Mg$_{6}$Ti$_{2}$SiC (P3m1, trigonal); DFT-r2SCAN; calculated E$_{gap}$ 0.00 eV
InTiTaO$_{6}$ (Pna2$_{1}$, orthorhombic); DFT-r2SCAN; magnetic moment 0.00 Bohr magnetons per atom